r²SCAN run on thallium lutetium cobalt oxide TlLuCo₂O₆ (Pmc2₁) finished: net magnetic moment μ = 0.0 μB per atom
r²SCAN run on thorium gold silicide ThAuSi (P6̄m2) finished: ΔEf = -0.8 eV atom⁻¹
r²SCAN run on Ba₃Tb₂O₅Cl₂ (I4/mmm) finished: atomic volume = 21 Å^3/atom
G0W0 from r²SCAN, before the exciton run on KH4F5 (P422) finished: theoretical G0W0 band gap without excitonic effects = 13.19 eV
r²SCAN0 run on PrP3O9 (C2221) (remark: 4f levels left out) finished: theoretical band-gap energy = 8.7 eV
r²SCAN run on dilithium tetraborate (Li₂B₄O₇) (Imm2) finished: theoretical density = 2.12 g/cm³, signed distance to the hull of all other phases (positive above) = 73 meV/atom, cohesion energy = 6.19 eV atom⁻¹ [experimental value: Li2B4O7 (diomignite, I41cd): density 2.44 g/cm³ (natural mineral, directly measured)]
r²SCAN+rVV10 run on CaFeSbI₇ (P1̄) finished: atomic volume = 39 Å^3/atom
r²SCAN run on potassium lithium rhodium fluoride K₂LiRhF₆ (Fm3̄m) finished: ΔEf = -2.7 eV atom⁻¹